Simulation summary

InGaZnO4 (amorphous, low density, 5.24 g/cm³), O atom (bonded to 1 In, 1 Ga and 1 Zn at 1.82 to 2.07 Å), non-defective cell, melt-quench realization 4
functional: DFT (r2SCAN)
remark: such values missed their lab check; a learned potential made the glass
quadrupole coupling C_Q of ¹⁷O: 5.49 MHz
field-gradient asymmetry η: 0.35

amorphous ternary oxide containing indium and gallium in a mole ratio of 1 to 1, O atom (bonded to 2 In and 2 Ga; 3.16 Å from the defect) at interstitial H (charge -1; as a hydroxyl; nearest metals Ga at 2.5 Å, In at 2.6 Å, Ga at 2.8 Å, In at 3.2 Å and In at 3.3 Å)
functional: LAK on r2SCAN geometries
remark: such values missed their lab check; a learned potential made the glass; metals trap two of the electrons, and in HSE06 such forms are almost never as stable as charge +1
quadrupole coupling C_Q of ¹⁷O: 3.15 MHz

amorphous mixed oxide of indium, gallium and zinc in the atomic proportions 1:1:2, O atom (bonded to 1 Ga and 2 Zn; 3.73 Å from the defect) at an O vacancy holding two H (charge +2; as one H on metal and a hydroxyl; the missing O was bonded to 3 In and 1 Zn; nearest metals Zn at 1.9 Å, In at 2.0 Å, In at 2.3 Å, In at 2.9 Å and Zn at 3.7 Å)
functional: DFT (r2SCAN)
remark: such values missed their lab check; a learned potential made the glass; the sign means little, as η is near 1
quadrupole coupling C_Q of ¹⁷O: 4.51 MHz
field-gradient asymmetry η: 0.90

amorphous mixed oxide of indium, gallium and zinc in the atomic proportions 1:2:1, O atom (bonded to 2 Ga and 1 Zn; 2.84 Å from the defect) at an O vacancy (charge 0; the missing O was bonded to 1 In, 2 Ga and 1 Zn; nearest metals In at 1.4 Å, Ga at 1.8 Å, Zn at 2.5 Å, Ga at 2.5 Å and Ga at 3.5 Å)
functional: HSE06 on r2SCAN geometries
remark: such values missed their lab check; a learned potential made the glass
quadrupole coupling C_Q of ¹⁷O: 5.51 MHz

amorphous mixed oxide of indium, gallium and zinc in the atomic proportions 4:2:3, O atom (bonded to 1 In, 2 Ga and 1 Zn; to 1 In, 1 Ga and 1 Zn without the defect; 2.51 Å from the defect) at interstitial H (charge -1; as a hydroxyl; nearest metals Zn at 2.5 Å, In at 2.7 Å, In at 2.7 Å, In at 2.9 Å and Ga at 3.1 Å)
functional: LAK on r2SCAN geometries
remark: such values missed their lab check; a learned potential made the glass; it may ionize in a larger cell; metals trap two of the electrons, and in HSE06 such forms are almost never as stable as charge +1
quadrupole coupling C_Q of ¹⁷O: 1.97 MHz

amorphous In-Ga-Zn oxide (In:Ga:Zn = 2:2:1), O atom (bonded to 3 In; 2.38 Å from the defect) at interstitial H (charge -1; as a hydroxyl; nearest metals Ga at 2.3 Å, In at 2.5 Å, In at 2.7 Å, In at 2.9 Å and Zn at 3.2 Å)
functional: LAK on r2SCAN geometries
remark: such values missed their lab check; a learned potential made the glass; metals trap two of the electrons, and in HSE06 such forms are almost never as stable as charge +1
quadrupole coupling C_Q of ¹⁷O: 5.54 MHz

amorphous mixed oxide of indium, gallium and zinc in the atomic proportions 3:1:2, O atom (bonded to 1 In and 2 Ga; 2.82 Å from the defect) at an O vacancy holding two H (charge 0; as two H on metals; the missing O was bonded to 2 In, 1 Ga and 1 Zn; nearest metals In at 2.1 Å, In at 2.1 Å, Ga at 2.3 Å, Zn at 2.8 Å and Ga at 3.3 Å)
functional: HSE06 on r2SCAN geometries
remark: such values missed their lab check; a learned potential made the glass; includes a lasting rearrangement of the glass
quadrupole coupling C_Q of ¹⁷O: 5.33 MHz

amorphous In-Zn oxide (In:Zn = 1:1), O atom (bonded to 2 In and 1 Zn; 2.98 Å from the defect) at an O vacancy holding one H (charge +1; as H on metal; the missing O was bonded to 2 In and 1 Zn; nearest metals In at 2.0 Å, Zn at 2.1 Å, In at 2.2 Å, In at 3.1 Å and Zn at 3.7 Å)
functional: HSE06 on r2SCAN geometries
remark: such values missed their lab check; a learned potential made the glass; the sign means little, as η is near 1
quadrupole coupling C_Q of ¹⁷O: -4.80 MHz

amorphous In-Zn oxide (In:Zn = 5:1), O atom (of a hydroxyl; neighbours In at 2.14 Å (which has 5 O), In at 2.22 Å (6 O), In at 2.33 Å (5 O); H at 1.001 Å; 1.0 Å from the defect) at interstitial H (charge +1; as a hydroxyl; nearest metals In at 2.5 Å, In at 2.6 Å, In at 2.7 Å, In at 2.9 Å and In at 3.0 Å)
functional: LAK on r2SCAN geometries
remark: such values missed their lab check; a learned potential made the glass
quadrupole coupling C_Q of ¹⁷O: -4.59 MHz
field-gradient asymmetry η: 0.60

amorphous ternary oxide containing gallium and zinc in a mole ratio of 5 to 1, O atom (bonded to 2 Ga and 1 Zn at 1.82 to 1.91 Å), non-defective cell, melt-quench realization 1
functional: HSE06 on r2SCAN geometries
remark: such values missed their lab check; a learned potential made the glass
quadrupole coupling C_Q of ¹⁷O: 6.01 MHz

amorphous In-Ga-Zn oxide (In:Ga:Zn = 2:1:1), O atom (bonded to 2 In and 1 Ga; 3.87 Å from the defect) at interstitial H (charge +1; as a hydroxyl; nearest metals Zn at 2.6 Å, In at 2.6 Å, In at 2.6 Å, Zn at 3.0 Å and Ga at 3.0 Å)
functional: DFT (r2SCAN)
remark: such values missed their lab check; a learned potential made the glass
quadrupole coupling C_Q of ¹⁷O: 4.89 MHz
field-gradient asymmetry η: 0.51

amorphous mixed oxide of indium, gallium and zinc in the atomic proportions 5:1:3, O atom (bonded to 2 In and 2 Zn; 3.12 Å from the defect) at an O vacancy holding one H (charge +1; as H on metal; the missing O was bonded to 1 Ga and 2 Zn; nearest metals Ga at 1.8 Å, Zn at 2.0 Å, Zn at 2.3 Å, Zn at 2.9 Å and Zn at 3.2 Å)
functional: HSE06 on r2SCAN geometries
remark: such values missed their lab check; a learned potential made the glass
quadrupole coupling C_Q of ¹⁷O: -2.87 MHz

amorphous ternary oxide containing indium and zinc in a mole ratio of 1 to 5, O atom (bonded to 1 In and 4 Zn; to 4 Zn without the defect; 2.51 Å from the defect) at interstitial H (charge -1; as H on metal; nearest metals Zn at 1.6 Å, Zn at 1.9 Å, Zn at 2.4 Å, Zn at 2.4 Å and Zn at 2.9 Å)
functional: HSE06 on r2SCAN geometries
remark: such values missed their lab check; a learned potential made the glass; usually not the lowest form at this charge
quadrupole coupling C_Q of ¹⁷O: 0.75 MHz

amorphous mixed oxide of indium, gallium and zinc in the atomic proportions 3:1:1, O atom (bonded to 2 In, 1 Ga and 1 Zn at 1.95 to 2.35 Å), non-defective cell, melt-quench realization 2
functional: DFT (r2SCAN)
remark: such values missed their lab check; a learned potential made the glass; the sign means little, as η is near 1
quadrupole coupling C_Q of ¹⁷O: -1.95 MHz
field-gradient asymmetry η: 0.99

amorphous mixed oxide of indium, gallium and zinc in the atomic proportions 3:2:1, O atom (bonded to 1 In, 2 Ga and 1 Zn; 2.84 Å from the defect) at an O vacancy holding two H (charge +2; as one H on metal and a hydroxyl; the missing O was bonded to 2 In, 1 Ga and 1 Zn; nearest metals Ga at 1.9 Å, Zn at 2.4 Å, In at 2.7 Å, In at 3.0 Å and In at 3.7 Å)
functional: DFT (r2SCAN)
remark: such values missed their lab check; a learned potential made the glass
quadrupole coupling C_Q of ¹⁷O: 1.14 MHz
field-gradient asymmetry η: 0.54

amorphous In-Ga oxide (In:Ga = 1:2), O atom (bonded to 1 In and 3 Ga; 3.04 Å from the defect) at an O vacancy (charge 0; the missing O was bonded to 1 In and 3 Ga; nearest metals In at 1.8 Å, Ga at 1.9 Å, Ga at 2.3 Å, Ga at 2.3 Å and Ga at 3.2 Å)
functional: HSE06 on r2SCAN geometries
remark: such values missed their lab check; a learned potential made the glass
quadrupole coupling C_Q of ¹⁷O: -1.34 MHz

amorphous ternary oxide containing indium and gallium in a mole ratio of 2 to 1, O atom (bonded to 2 In and 1 Ga at 1.88 to 2.14 Å), non-defective cell, melt-quench realization 1
functional: HSE06 on r2SCAN geometries
remark: such values missed their lab check; a learned potential made the glass
quadrupole coupling C_Q of ¹⁷O: 5.78 MHz

amorphous mixed oxide of indium, gallium and zinc in the atomic proportions 1:3:2, O atom (bonded to 1 In, 1 Ga and 2 Zn; 2.86 Å from the defect) at interstitial H (charge -1; as H on metal; nearest metals In at 1.8 Å, Ga at 2.7 Å, Ga at 2.7 Å, Zn at 2.8 Å and Zn at 2.9 Å)
functional: DFT (r2SCAN)
remark: such values missed their lab check; a learned potential made the glass; usually not the lowest form at this charge; the sign means little, as η is near 1
quadrupole coupling C_Q of ¹⁷O: 3.38 MHz
field-gradient asymmetry η: 0.93

amorphous Ga-Zn oxide (Ga:Zn = 1:5), O atom (bonded to 1 Ga and 2 Zn; 2.83 Å from the defect) at interstitial H (charge -1; as H on metal; nearest metals Zn at 1.7 Å, Zn at 1.8 Å, Zn at 2.6 Å, Zn at 3.3 Å and Zn at 3.3 Å)
functional: LAK on r2SCAN geometries
remark: such values missed their lab check; a learned potential made the glass; usually not the lowest form at this charge
quadrupole coupling C_Q of ¹⁷O: -4.30 MHz

amorphous mixed oxide of indium, gallium and zinc in the atomic proportions 2:1:2, O atom (bonded to 1 In, 1 Ga and 2 Zn; 3.52 Å from the defect) at an O vacancy (charge 0; the missing O was bonded to 2 In and 2 Zn; nearest metals Zn at 1.6 Å, Zn at 1.7 Å, In at 1.9 Å, In at 2.6 Å and Ga at 3.4 Å)
functional: HSE06 on r2SCAN geometries
remark: such values missed their lab check; a learned potential made the glass
quadrupole coupling C_Q of ¹⁷O: 1.87 MHz

amorphous mixed oxide of indium, gallium and zinc in the atomic proportions 1:3:6, O atom (bonded to 2 Ga and 1 Zn; to 2 Ga and 2 Zn without the defect; 2.81 Å from the defect) at an O vacancy holding two H (charge +2; as one H on metal and a hydroxyl; the missing O was bonded to 1 In, 1 Ga and 1 Zn; nearest metals Ga at 2.1 Å, Zn at 2.5 Å, In at 2.7 Å, Zn at 3.3 Å and Ga at 3.5 Å)
functional: DFT (r2SCAN)
remark: such values missed their lab check; a learned potential made the glass
quadrupole coupling C_Q of ¹⁷O: 3.60 MHz
field-gradient asymmetry η: 0.63

amorphous In-Ga oxide (In:Ga = 3:1), O atom (bonded to 3 In at 2.12 to 2.17 Å), defect-free, quenched sample 3
functional: HSE06 on r2SCAN geometries
remark: such values missed their lab check; a learned potential made the glass
quadrupole coupling C_Q of ¹⁷O: 3.84 MHz

amorphous ternary oxide containing indium and zinc in a mole ratio of 1 to 3, O atom (bonded to 1 In and 4 Zn; to 1 In and 3 Zn without the defect; 3.47 Å from the defect) at an O vacancy (charge 0; the missing O was bonded to 2 In and 2 Zn; nearest metals In at 1.4 Å, Zn at 2.1 Å, In at 2.7 Å, Zn at 3.2 Å and Zn at 3.3 Å)
functional: DFT (r2SCAN)
remark: such values missed their lab check; a learned potential made the glass; includes a lasting rearrangement of the glass
quadrupole coupling C_Q of ¹⁷O: 2.92 MHz
field-gradient asymmetry η: 0.73

amorphous Ga-Zn oxide (Ga:Zn = 2:1), O atom (bonded to 3 Ga; to 3 Ga and 1 Zn without the defect; 3.31 Å from the defect) at an O vacancy (charge 0; the missing O was bonded to 1 Ga and 2 Zn; nearest metals Zn at 1.3 Å, Ga at 1.8 Å, Zn at 2.8 Å, Ga at 3.0 Å and Zn at 3.1 Å)
functional: LAK on r2SCAN geometries
remark: such values missed their lab check; a learned potential made the glass; includes a lasting rearrangement of the glass
quadrupole coupling C_Q of ¹⁷O: 3.11 MHz

amorphous ternary oxide containing indium and zinc in a mole ratio of 2 to 1, O atom (bonded to 2 In and 2 Zn; to 3 In and 2 Zn without the defect; 3.24 Å from the defect) at an O vacancy holding one H (charge -1; as H on metal; the missing O was bonded to 3 In; nearest metals In at 2.0 Å, In at 2.0 Å, In at 2.2 Å, In at 3.3 Å and In at 3.8 Å)
functional: HSE06 on r2SCAN geometries
remark: such values missed their lab check; a learned potential made the glass; the structure isn't a minimum in HSE06; it may ionize in a larger cell; metals trap two of the electrons, and in HSE06 such forms are almost never as stable as charge +1; includes a lasting rearrangement of the glass
quadrupole coupling C_Q of ¹⁷O: -2.99 MHz